diamond cubic Si [Fd-3m], Ge on Si's site next to a vacancy of Si, charge -1, spin 3/2, about C3v symmetry, nucleus: Si with 4 Si at 2.36 to 2.37 Å, 6.54 Å from the atom with the most spin, mean of 3 alike by HSE (remark: the ground state is unsure; the isotropic part lacks core polarization) → ²⁹Si HFC A_xx (principal value of smallest magnitude) -5.32 MHz, ²⁹Si principal hyperfine coupling constant (intermediate in magnitude) -5.49 MHz, largest-magnitude principal value of the ²⁹Si hyperfine tensor -9.16 MHz